Simulation summary

At the DFT-PBEsol level, Ir1 S1 Si1 in #14 (remark: without LO-TO splitting) shows a highest-frequency Γ mode without LO–TO splitting of 521 cm⁻¹. According to DFT-PBEsol, SnPbSi6 in P-42m (remark: without LO-TO splitting) has a highest-frequency Γ mode without LO–TO splitting of 447 cm⁻¹. According to PET-OMat-S (machine-learned potential), Ga3 In1 P2 Sb2 in #115 (remark: without LO-TO splitting) has a highest-frequency Γ mode without LO–TO splitting of 307 cm⁻¹. According to DFT-PBEsol, Hf1 Hg1 La1 Sb3 in #11 (remark: without LO-TO splitting) has a highest-frequency Γ mode without LO–TO splitting of 162 cm⁻¹. According to DFT-HSE06, ZnAu2Al in P63/mmc (remark: without LO-TO splitting) has a highest-frequency Γ mode without LO–TO splitting of 285 cm⁻¹. According to DFT-r2SCAN, Cu2 Ga1 Rh1 in #123 (+3% uniaxial strain along [110]) (remark: without LO-TO splitting) has a highest-frequency Γ mode without LO–TO splitting of 244 cm⁻¹. According to r2SCAN+rVV10, Sn2ZrS3Te3 in P3m1 (remark: without LO-TO splitting) has a highest-frequency Γ mode without LO–TO splitting of 313 cm⁻¹. According to DFT-PBEsol, K3LuBr6 in C2/m (remark: without LO-TO splitting) has a highest-frequency Γ mode without LO–TO splitting of 167 cm⁻¹. According to MACE-MPA-0 (machine-learned potential), As2 Cu1 Mn2 O8 in #2 (remark: without LO-TO splitting) has a highest-frequency Γ mode without LO–TO splitting of 810 cm⁻¹. At the DFT (LDA) level, Mn1 Pb1 Rh1 Ti1 in #216 (remark: without LO-TO splitting) shows a highest-frequency Γ mode without LO–TO splitting of 223 cm⁻¹. According to DFT-PBEsol, Ba1 La2 Mg3 in #123 (-4.5% uniaxial strain along [110]) (remark: without LO-TO splitting) has a highest-frequency Γ mode without LO–TO splitting of 218 cm⁻¹. At the DFT (LDA) level, AlB2-type scandium diboride (+3% uniaxial strain along [0001]) (remark: without LO-TO splitting) shows a highest-frequency Γ mode without LO–TO splitting of 794 cm⁻¹.